[optB88-vdW//r2SCAN+rVV10] NH2/NH-terminated amorphous Si3N4 (4.3 NH2/nm², 4.3 NH/nm²), tetrakis(dimethylamido)hafnium adsorbed on a full inhibitor layer of 1,2,4-triazole (bound by triazole + NH2* → C2H2N3* + NH3; 3.4 per nm²), less one molecule per cell,, supercell area of 1.16 nm² (remark: not checked against measurements; one patch of a glass that a learned potential made; the slab has a lower form): molecular adsorption energy, E(surface + molecule) − E(surface) − E(molecule) = -1.45 eV
[optB88-vdW//r2SCAN+rVV10] methylated amorphous SiO2 (a model of SiOCH), with 2.8 Si-CH3 and 1.4 OH per nm², RuO4 adsorbed on a full inhibitor layer of HCOOH (bound by HCOOH + OH* → CHO2* + H2O; 1.4 per nm²), 1.45 nm² cell (remark: not checked against measurements; one patch of a glass that a learned potential made; the slab may have a lower form): molecular adsorption energy, E(surface + molecule) − E(surface) − E(molecule) = -0.62 eV
[rev-vdW-DF2//r2SCAN+rVV10] bare Mo(110), MoO2Br2 adsorbed on a full inhibitor layer of aniline (bound by aniline → C6H6N* + ½ H2; 2.6 per nm²), less one molecule per cell,, 1.54 nm² cell (remark: not checked against measurements; its electronic state is in doubt): molecular adsorption energy, E(surface + molecule) − E(surface) − E(molecule) = -5.11 eV
[HSE06-D3(BJ)//r2SCAN+rVV10] Cu2O(100) with 5.6 bridging OH per nm² (a model of copper's native oxide), HfCl4 adsorbed on a full inhibitor layer of butylphosphonic acid (bound by BuPO3H2 + OH* → PC4H10O3* + H2O; 5.6 per nm²), 1.43 nm² cell (remark: not checked against measurements): molecular adsorption energy, E(surface + molecule) − E(surface) − E(molecule) = -0.37 eV
[r2SCAN+rVV10] Co (0001), bare, HfI4 adsorbed, supercell area of 0.84 nm²: molecular adsorption energy, E(surface + molecule) − E(surface) − E(molecule) = -4.34 eV
[r2SCAN+rVV10] Cu (111), bare, bis(ethylcyclopentadienyl)ruthenium adsorbed on a full inhibitor layer of ethanethiol (bound by EtSH → C2H5S* + ½ H2; 6.1 per nm²), supercell area of 1.48 nm² (remark: not checked against measurements): molecular adsorption energy, E(surface + molecule) − E(surface) − E(molecule) = -0.49 eV
[rev-vdW-DF2//r2SCAN+rVV10] clean TiN (100) facet, HfCl4 adsorbed on a full inhibitor layer of aniline (bound by aniline → C6H6N* + ½ H2; 4.5 per nm²), less one molecule per cell,, supercell area of 1.78 nm² (remark: not checked against measurements): molecular adsorption energy, E(surface + molecule) − E(surface) − E(molecule) = -0.53 eV
[rev-vdW-DF2//r2SCAN+rVV10] Ru (0001), bare, tetrakis(dimethylamido)hafnium adsorbed on a full inhibitor layer of methanesulfonic acid (bound by MeSO3H → CH3SO3* + ½ H2; 5.7 per nm²), supercell area of 1.57 nm² (remark: not checked against measurements): molecular adsorption energy, E(surface + molecule) − E(surface) − E(molecule) = -0.58 eV
[rev-vdW-DF2//r2SCAN+rVV10] amorphous HfO2 surface with an OH density of 6.7 nm⁻², trimethylaluminium adsorbed, supercell area of 1.19 nm² (remark: not checked against measurements; one patch of a glass that a learned potential made): molecular adsorption energy, E(surface + molecule) − E(surface) − E(molecule) = -1.37 eV
[optB88-vdW//r2SCAN+rVV10] amorphous Al2O3 with 7.2 OH per nm², MoCl5 adsorbed on a full inhibitor layer of dichlorodimethylsilane (bound by SiMe2Cl2 + H* → SiC2H6Cl* + HCl; 3.6 per nm²), less one molecule per cell,, 1.11 nm² cell (remark: not checked against measurements; one patch of a glass that a learned potential made; the slab has a lower form): molecular adsorption energy, E(surface + molecule) − E(surface) − E(molecule) = -0.87 eV
[r2SCAN+rVV10] W (110), bare, H2O adsorbed on a full inhibitor layer of butylphosphonic acid (bound by BuPO3H2 → PC4H10O3* + ½ H2; 5.4 per nm²), supercell area of 1.48 nm² (remark: this method missed its lab check on layers' densities and losses): molecular adsorption energy, E(surface + molecule) − E(surface) − E(molecule) = -0.33 eV
[rev-vdW-DF2//r2SCAN+rVV10] amorphous TiO2 surface with an OH density of 4.1 nm⁻², H2O adsorbed on a full inhibitor layer of 3-hexyne (bound by hexyne + H* → C6H11*; 2.7 per nm²), supercell area of 1.46 nm² (remark: r2SCAN+rVV10 missed its lab check on layers' densities and losses; one patch of a glass that a learned potential made): molecular adsorption energy, E(surface + molecule) − E(surface) − E(molecule) = -0.73 eV
[optB88-vdW//r2SCAN+rVV10] amorphous Ta2O5 surface with an OH density of 4.7 nm⁻², tricarbonyl(trimethylenemethane)ruthenium adsorbed on a full inhibitor layer of aniline (bound by aniline + OH* → C6H6N* + H2O; 3.9 per nm²), less one molecule per cell,, supercell area of 1.27 nm² (remark: not checked against measurements; one patch of a glass that a learned potential made; the slab has a lower form): molecular adsorption energy, E(surface + molecule) − E(surface) − E(molecule) = -0.77 eV